1. WMoSeS3 (space group No. 156), electrons as charge carriers: HSE06 with spin–orbit coupling absolute Seebeck coefficient S(T = 900 K) at doping level N = 1e+18 cm⁻³ -574 μV/K, absolute Seebeck coefficient S(T = 900 K) at doping level N = 1e+19 cm⁻³ -390 μV/K, absolute Seebeck coefficient S(T = 900 K) at doping level N = 1e+20 cm⁻³ -204 μV/K, absolute Seebeck coefficient S(T = 900 K) at doping level N = 1e+21 cm⁻³ -113 μV/K
2. RbLiZn2O3 (space group No. 136), hole carriers: r2SCAN with spin–orbit coupling absolute Seebeck coefficient S(T = 900 K) at doping level N = 1e+18 cm⁻³ 834 μV/K, absolute Seebeck coefficient S(T = 900 K) at doping level N = 1e+19 cm⁻³ 636 μV/K, absolute Seebeck coefficient S(T = 900 K) at doping level N = 1e+20 cm⁻³ 438 μV/K, absolute Seebeck coefficient S(T = 900 K) at doping level N = 1e+21 cm⁻³ 243 μV/K
3. warwickite-type MgScO(BO3), hole carriers: HSE06 with spin–orbit coupling absolute Seebeck coefficient S(T = 900 K) at doping level N = 1e+18 cm⁻³ 805 μV/K, absolute Seebeck coefficient S(T = 900 K) at doping level N = 1e+19 cm⁻³ 606 μV/K, absolute Seebeck coefficient S(T = 900 K) at doping level N = 1e+20 cm⁻³ 408 μV/K, absolute Seebeck coefficient S(T = 900 K) at doping level N = 1e+21 cm⁻³ 212 μV/K
4. Ba2TeSe2 (space group No. 139), hole carriers: r2SCAN with spin–orbit coupling absolute Seebeck coefficient S(T = 900 K) at doping level N = 1e+18 cm⁻³ 731 μV/K, absolute Seebeck coefficient S(T = 900 K) at doping level N = 1e+19 cm⁻³ 534 μV/K, absolute Seebeck coefficient S(T = 900 K) at doping level N = 1e+20 cm⁻³ 336 μV/K, absolute Seebeck coefficient S(T = 900 K) at doping level N = 1e+21 cm⁻³ 141 μV/K
5. CsNaTe (space group No. 129), hole carriers: HSE06 with spin–orbit coupling absolute Seebeck coefficient S(T = 900 K) at doping level N = 1e+18 cm⁻³ 674 μV/K, absolute Seebeck coefficient S(T = 900 K) at doping level N = 1e+19 cm⁻³ 476 μV/K, absolute Seebeck coefficient S(T = 900 K) at doping level N = 1e+20 cm⁻³ 286 μV/K, absolute Seebeck coefficient S(T = 900 K) at doping level N = 1e+21 cm⁻³ 143 μV/K
6. HfTi2N4 (space group No. 63), electrons as charge carriers: r2SCAN with spin–orbit coupling (remark: The undoped crystal's own electrons and holes change the coefficient by 10 μV/K or more up to 10²⁰ per cm³ at 300 K, up to 10²⁰ at 600 K and up to 10²¹ at 900 K, and the second set's often at heavier doping and lower temperature too. Those values, of which some even have their sign reversed, hang on the overlap, and on giving electrons and holes the same relaxation time. r2SCAN can close a real gap. HSE06 gives these bands no gap) absolute Seebeck coefficient S(T = 900 K) at doping level N = 1e+18 cm⁻³ 2 μV/K, absolute Seebeck coefficient S(T = 900 K) at doping level N = 1e+19 cm⁻³ 2 μV/K, absolute Seebeck coefficient S(T = 900 K) at doping level N = 1e+20 cm⁻³ -3 μV/K, absolute Seebeck coefficient S(T = 900 K) at doping level N = 1e+21 cm⁻³ -44 μV/K
7. C12H10Br4Hg2N4 (space group No. 2), hole carriers: r2SCAN with spin–orbit coupling (remark: The holes are so heavy that they may hop rather than move in bands, which the calculation assumes) absolute Seebeck coefficient S(T = 900 K) at doping level N = 1e+18 cm⁻³ 788 μV/K, absolute Seebeck coefficient S(T = 900 K) at doping level N = 1e+19 cm⁻³ 590 μV/K, absolute Seebeck coefficient S(T = 900 K) at doping level N = 1e+20 cm⁻³ 392 μV/K, absolute Seebeck coefficient S(T = 900 K) at doping level N = 1e+21 cm⁻³ 194 μV/K
8. YSbSe3 (space group No. 11), electrons as charge carriers: HSE06 with spin–orbit coupling absolute Seebeck coefficient S(T = 900 K) at doping level N = 1e+18 cm⁻³ -594 μV/K, absolute Seebeck coefficient S(T = 900 K) at doping level N = 1e+19 cm⁻³ -397 μV/K, absolute Seebeck coefficient S(T = 900 K) at doping level N = 1e+20 cm⁻³ -203 μV/K, absolute Seebeck coefficient S(T = 900 K) at doping level N = 1e+21 cm⁻³ -62 μV/K